[hybrid DFT (HSE06)] wurtzite aluminium nitride (space group P63mc), C-C pair (C_N–C_N), charge +3, spin 1/2, about Cs symmetry, nucleus: Al with 3 N at 1.85 to 1.86 Å and 2 C at 2.05 to 2.30 Å, 2.05 Å from the atom with the most spin (remark: the isotropic part lacks core polarization): isotropic ²⁷Al hyperfine coupling a = 94.8 MHz, axial ²⁷Al hyperfine coupling b (A∥ = a + 2b) = 9.09 MHz